ZnPbSSe in P3m1 by GW (G₀W₀@PBEsol) → calculated energy band gap 0.69 eV
AlCuCo2 in P3m1 by RPBE → calculated energy band gap 0.00 eV
Pb3SiO8 in Cmmm by DFT (PBE) (remark: doubtful) → calculated energy band gap 0.00 eV
GeS in R3m by RPBE (remark: doubtful: it relaxed to a cell whose proportions differ from the given one's by over 8%) → calculated energy band gap 0.78 eV [experiment: GeS (orthorhombic): band gap = 1.6 eV (indirect)]